Calculations on an Alᵢ center in c-boron nitride (at the chemical-potential limit giving the lowest formation energy, Δμ(Al) = -0.63 eV (elemental reference)) with r²SCAN with HSE06 band edges (remark: a lower state may be missing; the guest may have taken a host atom's site; an unsure finite-size correction; not checked against measurements) yield an energy of formation for net charge +3 with the electron chemical potential at the VBM of 5.43 eV.
Calculations on the reaction O-H* + Ru(EtCp)2 → O-Ru(EtCp)* + EtCpH (Ru(EtCp)2 = bis(ethylcyclopentadienyl)ruthenium) at a full inhibitor layer of (dimethylamino)trimethylsilane (bound by SiMe3(NMe2) + H* → SiC3H9* + C2H7N; 3.4 per nm²) on amorphous InGaZnO4 with 6.9 OH per nm² (1.16 nm² cell, gas at 10 Pa) with transition-state theory on optB88-vdW//r²SCAN+rVV10 (remark: not checked against measurements; from a constrained structure, not a true saddle; one patch of a glass that a learned potential made; the slab has a lower form; with estimated vibrations) yield a log10 of the reaction probability at 250 °C of -46.3.
Calculations on a surface O atom (bonded to Si, and to Ga of the adsorbate; 0.5 Å below the adsorbate-free surface's top heavy atom) beside reacted GaMe3 (split into C2H6Ga (on O) and CH3 (on Si)) on non-crystalline SiO₂ carrying 4.1 Si-CH₃ terminations per nm² of surface (at a coverage of 0.69/nm²) with HSE06 ΔSCF on r²SCAN+rVV10 geometries (remark: its lab check passed, but had no case like this; one small patch, and a learned potential made the glass; other products may be lower) yield a BE(O 1s) relative to E_vac of the surface prior to adsorption (single-line experimental calibration) of 535.92 eV and a XPS chemical shift of O 1s from the substrate component of -1.36 eV.
Calculations on the gas-phase dissociative ionization e⁻ + NHSiMe3 → (CH3)2SiNH + CH3⁺ + 2 e⁻ (parent molecule: trimethylsilylaminyl radical) with PBE0-D3(BJ)//ωB97X-D3(BJ) (remark: not checked against measurements) yield a thermodynamic threshold (T = 0 K) of 11.86 eV.
Calculations on an O atom (in O3Ru; bonded to Ru, and to Si of the surface; accepting an H bond from O) of reacted RuO4 (split into O2Ru (on Si) and 2 × O (on Si)) on Si(100)-(2×1) with one OH and one H coadsorbed on each dimer in a non-alternating arrangement along the row (at a coverage of 0.85/nm²) with r²SCAN ΔSCF on r²SCAN+rVV10 geometries (remark: not checked against measurements; other products may be lower; less sure, as electrons probably drifted into a level that the hole pulls down) yield a ΔBE(O 1s) vs. O bonded to Ru in RuO₄(g) of -4.92 eV and a final-state effect on the O 1s core-electron binding energy shift from O bonded to Ru in gaseous RuO₄ of -1.73 eV.
Calculations on the gas-phase silylation IrH(CO)4 + SiH4 → Ir(SiH3)(CO)4 + H2 with CCSD(T)//ωB97X-D3(BJ) (remark: not checked against measurements) yield a molar reaction enthalpy ΔrH at T = 298 K of -25.0 kJ/mol.
With r²SCAN+rVV10 with HSE06 band edges, we obtain for a Bᵢ center in InP (indium phosphide) (chemical potentials referenced to the elemental phases) (remark: a lower state may be missing; not checked against measurements) a defect formation energy at mid-gap of 3.35 eV and a lowest-formation-energy charge state at midgap of 1 e.
Calculations on C on Al's site in InAl7N8 (space group Cm) (an ordered alloy, on the 4b site with 4 N neighbours at a mean 1.89 Å) with hybrid DFT (HSE06) (remark: the host's gap may be too narrow; this method missed its lab check) yield a transition level ε(0/+1) measured from the VBM of 3.35 eV, a donor ionization energy (0/+1) of 1.20 eV, an acceptor ionization energy (-1/0) of 3.91 eV and a transition level ε(-1/0) measured down from the CBM of 0.64 eV.
With HSE06 (relaxed in HSE06), we obtain for fluorine interstitial (F_i) in amorphous In₂O₃ (site occupied as fluoride at defect charge -1, F shared by two In cations 2.21 and 2.34 Å away, electron chemical potential at the CBM, ½F₂ reference state) (remark: a learned potential made the glass; not checked against measurements; one site in one model) a defect formation energy, q = -1 of -2.59 eV.
Calculations on substitutional W on one Si site 4.6 Å below the Si-terminated NiSi₂(111) surface (W displaced from the lattice site after relaxation) with RPBE on rescaled rev-vdW-DF2 geometries (remark: the same calculation in rev-vdW-DF2 missed its lab check on pure metals) yield a formation energy of substitutional W on the Si site (referenced to the elemental solids) of 1.34 eV.
With B2GP-PLYP-D3(BJ)//ωB97X-D3(BJ), we obtain for gaseous V(NH2)2⁻ (quintet, anion of: diamidovanadium) (remark: the triplet is spin-contaminated, so the true gap may differ much; a ground state's spin is unsure; the ion may have a lower form) an E(triplet) − E(quintet) of 0.08 eV.
Calculations on a Fᵢ center in monoclinic zirconia (total spin moment of 1 μB in the 0 charge state and 0 μB in the -1 charge state, with a metastable structure in the -1 charge state) with DD-r²SCAN (remark: the host also self-traps holes; from an extrapolated curve; such barriers missed their lab check, and real ones can be far lower) yield a hole capture barrier Eb (classical, CCD, initial charge state q = -1) of 0.06 eV.